Calculations on a surface O atom (bonded to 2 H and Hf; donating an H bond to F; 0.2 Å below the adsorbate-free surface's top heavy atom) beside reacted hexafluorobutadiene (split into F (on Hf) and C4F5 (on O)) on HfO<sub>2</sub>(-111) (monoclinic, hydroxylated, 2.3 terminal OH + 2.3 bridging OH + 2.3 H<sub>2</sub>O per nm²) (surface coverage 0.76 nm⁻²) with HSE06 ΔSCF on r2SCAN+rVV10 geometries (remark: its lab check passed, but had no case like this; other products may be lower) yield an O 1s binding energy (referenced to the vacuum level of the adsorbate-free surface, calibrated to one measured line) of 538.92 eV and an O 1s relative binding energy (substrate line set to zero) of 4.20 eV. Calculations on a surface O atom (bonded to Si, and to Hf of the adsorbate; 0.3 Å below the adsorbate-free surface's top heavy atom) beside the adsorbed product of the step O-Hf(OEt)3* → O-HfH(OEt)2* + MeCH=O (earlier: Hf(OEt)4 monomer binds at O-H and loses OEt as EtOH) on α-cristobalite SiO2(101) with 4.9 single silanols per nm² (coverage 0.61 per nm²) with HSE06 ΔSCF on r2SCAN+rVV10 geometries (remark: its lab check passed, but had no case like this; the product may have lower forms) yield an O 1s binding energy (referenced to the vacuum level of the adsorbate-free surface, calibrated to one measured line) of 536.72 eV and an O 1s relative binding energy (substrate line set to zero) of -1.23 eV.